When the band of the symmetric N-H stretch of weakly hydrogen-bonded NH2 bonded to Si (3 modes per cell) at the reacting site before the step N-H* + RuCp2 → N-Ru(C5H5)* + CpH on β-Si3N4(0001) (NH2: 6.0 nm⁻², NH: 6.0 nm⁻²) (simulation cell of 1.5 nm²) is calculated with PBEsol (remark: such values missed their lab check in r2SCAN+rVV10), the harmonic freq. (intensity-weighted avg.) is 3366 cm⁻¹. When HfO2:(Y,P) in the polar Pca2₁ phase, on 6.25% and 6.25% of cation sites respectively (0 GPa, one Hf28Y2P2O64 quasirandom supercell, spatially uniform +P to −P switching, tetragonal pathway) is calculated with r2SCAN (remark: not checked against measurements; the tetragonal structure is distorted), the ferroelectric switching energy barrier is 26.9 meV per formula unit, the energy offset of the reversed-polarization state from the starting state, without dopant migration is -26.6 meV per formula unit and the Ps along c (ΔP/2) is 35.9 μC/cm2. We ran rev-vdW-DF2//r2SCAN+rVV10 on the reaction CH3(g) + H* → CH4(g) (abstraction by a radical) at a surface Ge atom on Ge(111)-H surface (surface supercell of 1.25 nm²) (remark: not checked against measurements; its electronic state is in doubt) and found that its energy change from separated reactants to products still adsorbed on the surface is -1.82 eV and its desorption energy E_des (gaseous product) is 0.09 eV. We ran r2SCAN on the In2O3 analogue of monolayer α-In2Se3 (optimized from a polar initial structure, lower metal tetrahedrally and upper metal octahedrally coordinated) (remark: not checked against measurements; another form is lower than the polar one) and found that its absolute VBM position (referenced to the vacuum above) is -8.241 eV and its conduction band minimum relative to the top vacuum level is -7.593 eV.